compound	symmetry	system	theory	calculated largest energy gap near the Fermi level [eV]	calculated HOMO-LUMO energy gap ΔE<sub>HL</sub> [eV]
YSc<sub>2</sub>InN<sub>4</sub>	R3m	-	r²SCAN	1.165	1.165
LiBiF<sub>6</sub>	R-3	molybdenum on the bismuth site, 1 out of 4	PBE	2.435	0.000
ordered In<sub>0.5</sub>Ga<sub>0.5</sub>S	P-3m1	neutral indium interstitial, biaxial ε<sub>∥</sub> = +0.75% on (0001), 32 atoms/cell	PBE+D4	0.676	0.000
CdZnSiO<sub>4</sub>	I2<sub>1</sub>2<sub>1</sub>2<sub>1</sub>	-	HSE06	3.938	3.938